Simulation summary

Q: What does LC-ωPBE give for monoclinic elemental sulfur (C2/c)?
A: The computed minimum vertical band gap is 8.173 eV.

Task: estimate the HSEsol result for orthorhombic SnPb2O4 (tin lead oxide) (Pmc21).
Answer: computed minimum vertical band gap 1.225 eV

Q: What does r2SCANh give for CaCdV2O7 (C2)?
A: The computed minimum vertical band gap is 4.354 eV.

Task: estimate the HSE06+D3 result for C16H4Br4N4 (P-1) (+1.2% biaxial strain in the (100) plane).
Answer: computed minimum vertical band gap 2.361 eV, hole effective mass (harmonic mean over directions) 1.300 mₑ, strain energy 0.168 meV atom⁻¹ and mean in-plane normal stress in the tension-positive convention 0.255 GPa